HfO4Sr2 (I4/mmm), at 15 GPa
functional: SOGGA
volume: 14 Å³ per atom

FH3Si (P2_1/c)
functional: r²SCAN+D3(BJ)
volume: 13 Å³ per atom